Formula	Symmetry	System	Method	Electronic density of states near the Fermi level (within about 0.2 eV) [states/eV per atom]	Energy difference ΔE with respect to the unstrained lattice [meV/atom]	Average of the two in-plane principal stresses (tension taken as positive) [GPa]
NbMoS3Se	P3m1	+1.2% biaxial strain in the (0001) plane	GFN1-xTB (tight binding)	0.773	2.540	1.771